First-principles data

1. MgZnO₂ (P3m1, no. 156), at 16 GPa: GW (G0W0@PBE) theoretical Eg 3.29 eV [observed: Mg0.5Zn0.5O (alloy): band gap = 4.5 eV (film, metastable solid solution)]